DFT results

formula, symmetry, theory, reflectance (450 nm) [%], reflectance (550 nm) [%], reflectance (633 nm) [%], reflectance (650 nm) [%]
AlNiNd, No. 189, r2SCAN, 55, 57, 55, 55
Ni5Mn, No. 65, r2SCAN, 60, 62, 64, 64
Rh2PtAl, Cmmm, r2SCAN, 58, 66, 69, 70
Cu9ZrSc2, No. 166, r2SCAN, 46, 58, 61, 62
Bi3Pd2, No. 167, r²SCAN+rVV10, 63, 69, 74, 75
CuIrMgSc, No. 216, r2SCAN, 42, 47, 64, 66
IrRh2La6Te3, No. 12, r²SCAN+rVV10, 46, 40, 36, 33
Pd5NiSc6, No. 71, r2SCAN, 24, 43, 51, 54